Simulation summary

We ran AM05 on Co₂AlSi₂ [P-3m1, no. 164] and found that its density of states within about 0.4 eV of the Fermi energy is 0.338 states/eV per atom.
When Fe₄Pt₂Pd₂GaSi₂Ge [I4mm, no. 107] is calculated with DFT (PBEsol), the density of states within about 0.4 eV of the Fermi energy is 0.644 states/eV per atom, the spin polarisation near the Fermi level is -61.65 %, the highest spin moment of any atom is 1.998 μ_B and the formation energy referenced to the P4mm phases of Fe₂PtPdSiGe and Fe₂PtPdGaSi is -0.549 meV/atom.
When an Al substitutional on B (AlB) (3-fold site) in YNiB₄ [I4/mmm, no. 139] (1-in-16 replacement) is calculated with DFT (PBEsol), the density of states within about 0.4 eV of the Fermi energy is 0.266 states/eV per atom.
We ran HSE06 hybrid DFT on ScHfPt₆ [P4/mmm, no. 123] and found that its density of states within about 0.4 eV of the Fermi energy is 0.363 states/eV per atom.
We ran DFT (PBEsol) on CaEuFe₄Si₄ [Cmmm, no. 65] and found that its density of states within about 0.4 eV of the Fermi energy is 1.487 states/eV per atom, its spin polarisation near the Fermi level is 21.14 %, its GH is 58.47 GPa, its polycrystalline Young's modulus (Hill) is 151.1 GPa, its Γ-point frequency of the computational cell's topmost phonon branch is 415.1 1/cm and its highest spin moment of any atom is 6.560 μ_B.
When an As substitutional on Si (AsSi) in Ti₅GeSi₂ [Fmmm, no. 69] (1-in-8 replacement) is calculated with r2SCAN-L, the density of states within about 0.4 eV of the Fermi energy is 1.022 states/eV per atom.
When Ag₄PdSn [C2, no. 5] is calculated with r2SCAN meta-GGA, the density of states within about 0.4 eV of the Fermi energy is 0.258 states/eV per atom.
When a neutral Se monovacancy (VSe) (site 1 of 3) in Sc₆ZnSe₅ [C2/m, no. 12] (calculated in a cell of 36 atoms) is calculated with vdW-DF2, the density of states within about 0.4 eV of the Fermi energy is 0.517 states/eV per atom.
We ran optB88-vdW on a neutral N monovacancy (VN) in NbMoN₂ [P-6m2, no. 187] (calculated in a cell of 36 atoms) and found that its density of states within about 0.4 eV of the Fermi energy is 0.385 states/eV per atom.
When a Cd substitutional on Ga (CdGa) in Mg₂PtGaO₆ [R3, no. 146] (1-in-4 replacement) is calculated with BLYP, the density of states within about 0.4 eV of the Fermi energy is 0.471 states/eV per atom.
We ran PBEsol+D3(BJ) on CaSb₃ [C2/m, no. 12] and found that its density of states within about 0.4 eV of the Fermi energy is 0.236 states/eV per atom.
When the (0001) surface plane of Pd₂Se₃ [R-3c, no. 167] (slab thickness = 8.2 Å) is calculated with DFT (PBEsol), the density of states within about 0.4 eV of the Fermi energy is 0.730 states/eV per atom.
When ZrTi3Nb2Sb2 [I4mm] is calculated with N12, the density of states within about 0.4 eV of the Fermi energy is 0.785 states/eV per atom and the formation energy referenced to the P4/mmm phases of Ti₂NbSb and Zr₂NbSb is 25.84 meV/atom.
When an Al substitutional on Mn (AlMn) (3-fold site) in Mn₂₃C₆ [Fm-3m, no. 225] (1-in-23 replacement) is calculated with r2SCAN meta-GGA (remark: doubtful: the cells may be in different spin or electronic states, so their differences needn't come from the stated change), the density of states within about 0.4 eV of the Fermi energy is 0.725 states/eV per atom, the spin polarisation near the Fermi level is -1.06 % and the total magnetic moment per cell is 9.362 μ_B.
We ran r2SCAN meta-GGA on a Mn substitutional on Cu (MnCu) (site 2 of 3) in Co₆NiCu₃ [P3m1, no. 156] (8.33% Mn doping) and found that its density of states within about 0.4 eV of the Fermi energy is 0.719 states/eV per atom, its spin polarisation near the Fermi level is -62.27 %, its total magnetic moment per cell is 48.48 μ_B and its highest spin moment of any atom is 3.535 μ_B.
When Ag substituting for Rh in Sc4RhNi2Zn [R-3m] (1 in 4) is calculated with HSE06 hybrid DFT, the density of states within about 0.4 eV of the Fermi energy is 0.493 states/eV per atom.
When VCo2NiSi5 [P3m1] is calculated with r2SCAN+rVV10, the density of states within about 0.4 eV of the Fermi energy is 0.262 states/eV per atom.
When an In substitutional on Mg (InMg) in MgZrRh [P4/nmm, no. 129] (1-in-18 replacement) is calculated with r2SCAN meta-GGA, the density of states within about 0.4 eV of the Fermi energy is 0.566 states/eV per atom.
We ran HSE06 hybrid DFT on a Sb substitutional on Si (SbSi) (site 3 of 5) in Si₅C [P2/m, no. 10] (1-in-20 replacement) and found that its density of states within about 0.4 eV of the Fermi energy is 0.073 states/eV per atom.
We ran HISS on a neutral Ti monovacancy (VTi) (site 3 of 4) in Ti₆InBi [Amm2, no. 38] (calculated in a cell of 32 atoms) and found that its density of states within about 0.4 eV of the Fermi energy is 0.716 states/eV per atom.
We ran HSE06 hybrid DFT on a neutral Sr monovacancy (VSr) in SrMg₂PtIn [I4mm, no. 107] (calculated in a cell of 25 atoms) and found that its density of states within about 0.4 eV of the Fermi energy is 0.406 states/eV per atom.
We ran GAM on TaMo₇N₈ [Cm, no. 8] and found that its density of states within about 0.4 eV of the Fermi energy is 0.417 states/eV per atom.
We ran rev-vdW-DF2 on Pb substituting for Al in HfTi2Al4 [I4/mmm] (1 in 16) and found that its density of states within about 0.4 eV of the Fermi energy is 0.708 states/eV per atom.
When Pt₂SSeTe₂ [P-3m1, no. 164] is calculated with DFT-LDA, the density of states within about 0.4 eV of the Fermi energy is 0.407 states/eV per atom.
When Ge₂SbTe₂Se [Pm, no. 6] is calculated with rVV10, the density of states within about 0.4 eV of the Fermi energy is 0.275 states/eV per atom and the formation energy referenced to the P21/m phases of Ge₂SbSe₃ and Ge₂SbTe₃ is 1.906 meV/atom.
When Ti₂Ni₉Sb [P4/mmm, no. 123] is calculated with r2SCAN+SOC, the density of states within about 0.4 eV of the Fermi energy is 0.471 states/eV per atom.
When a Ge substitutional on B (GeB) (next to 1 C) in B₆C [R-3m, no. 166] (1-in-48 replacement) is calculated with SCAN+rVV10, the density of states within about 0.4 eV of the Fermi energy is 0.055 states/eV per atom.
When a neutral Al monovacancy (VAl) (site 2 of 5) in titanium aluminide (TiAl) [P3m1, no. 156] (calculated in a cell of 40 atoms) is calculated with r2SCAN meta-GGA, the density of states within about 0.4 eV of the Fermi energy is 0.809 states/eV per atom.
When MnAl₅ [P2₁/m, no. 11] is calculated with r2SCAN+SOC, the density of states within about 0.4 eV of the Fermi energy is 0.496 states/eV per atom.
We ran MS0 on a Sn substitutional on As (SnAs) in Sc₃As₂Se [C2/m, no. 12] (1-in-10 replacement) and found that its density of states within about 0.4 eV of the Fermi energy is 0.273 states/eV per atom.
When a neutral Al monovacancy (VAl) (next to 8 Al, 3 Nb and 1 W) in TiNb₂WAl₁₂ [Cmm2, no. 35] (calculated in a cell of 48 atoms) is calculated with r2SCAN meta-GGA, the density of states within about 0.4 eV of the Fermi energy is 0.264 states/eV per atom.
When a B substitutional on C (B(C)) in V₃Al₂C [P4₁32, no. 213] (25% B doping) is calculated with DFT (PBEsol), the density of states within about 0.4 eV of the Fermi energy is 0.533 states/eV per atom.